DFT results

crystal; symmetry; theory; remark; result
TaRuRhGa; I-4m2; r2SCAN; metallic, and in good metals electrons carry most of the heat; "K/G 2.37; longitudinal wave speed cL 5.51 km/s; transverse speed of sound 2.86 km/s; average elastic wave velocity vm 3.20 km/s; ΘD 390 K; minimum lattice thermal conductivity 1.0 W/mK"
LaY₂Sn₇; Cmmm; r2SCAN; -; K0 61 GPa